With sX-LDA, we obtain for the (100) facet of ordered CdS0.4Se0.6 (C2, No. 5) (18.9 Å thick) an ionisation energy of 6.33 eV.
With PBEsol, we obtain for the (010) facet of Ga6PAs5 (Cm, No. 8) (11.9 Å thick) an ionisation energy of 4.95 eV.
With r2SCAN, we obtain for the (11-20) surface of RbLi2InCl6 (R-3) (12.7 Å film) an ionisation energy of 7.61 eV.
With PBEsol, we obtain for Si substituting for P in a sheet of P2WO8 (1 in 6) (remark: doubtful) an ionisation energy of 9.19 eV.